magnesium metasilicate ilmenite | N12-SX | calculated direct band gap: 8.815 eV; vs measured: MgSiO3 (enstatite, Pbca): band gap = 8.8 eV (300 K, normal-incidence specular reflectance)
montroydite (HgO) in Pnma, -2% biaxial strain in the (001) plane | HSE06+D3 | calculated direct band gap: 3.042 eV | strain energy per atom: 3.542 meV per atom | mean in-plane stress (negative in compression): -1.508 GPa
Na2In3Br5 in C2/m | PBEsol | calculated direct band gap: 1.762 eV
trigonal LiGeP in P3m1, No. 156 | r2SCAN-L | calculated direct band gap: 1.957 eV